- CoInTaSe3 in P21/m: r2SCAN meta-GGA sizes of spin moments (with spin-orbit coupling, Co) 1.49 μB, sizes of spin moments (with spin-orbit coupling, Ta) 0.22 μB, net spin moment (with spin-orbit coupling) 1.19 μB per formula unit
- RbBePuSe3 in P21/m: r2SCAN+rVV10 sizes of spin moments (with spin-orbit coupling, Pu) 4.64 μB, net spin moment (with spin-orbit coupling) 4.86 μB per formula unit
- AgCd2PuO6 in R3: r2SCAN+U sizes of spin moments (with spin-orbit coupling, Pu) 1.32 μB